Computed values

DFT-PBEsol gives intergranular diffusion of Sn along the Σ5 (210)[001] symmetrical tilt boundary in fcc Rh (remark: the same calculation in r2SCAN missed its lab check) a segregation energy relative to the most stable site in bulk Rh (negative = favourable) of -0.69 eV.
DFT-r2SCAN gives gold interfacial diffusion at the coincidence-lattice interface of Rh(111) against Al-terminated Al2O3(0001) in its α phase (matched at 3:1 surface cells, rotated by 30°, Al2O3 strained by -2.2% and -2.2%) (remark: this method missed its lab check; an idealized interface; the cell's two interfaces act on each other across the thin layer) a segregation energy relative to the most stable site in bulk Rh (negative = favourable) of -0.25 eV.
DFT-PBEsol predicts that interfacial diffusion of Ru along the N-terminated Rh(111)–TiN(111) coincidence boundary (matched at 16:13 surface cells, rotated by 13.9°, TiN strained by -0.4% and -0.4%) (remark: the same calculation in r2SCAN missed its lab check; an idealized interface; not relaxed in its magnetic state) has a segregation energy relative to the most stable site in bulk Rh (negative = favourable) of -0.11 eV.